First-principles data

Ti3Cu2AgAl9 (R3) by MACE-MPA-0 (machine-learned potential) → highest Gamma-point phonon wavenumber of the calculated cell 356.4 cm⁻¹, ΔE_mix vs. P3m1 TiCuAl3 and P3m1 TiAgAl3 4.397 meV atom⁻¹
In3Hg2Ag3Se8 (No. 81) by PET-MAD-S 1.6 (machine-learned potential) → highest Gamma-point phonon wavenumber of the calculated cell 209.9 cm⁻¹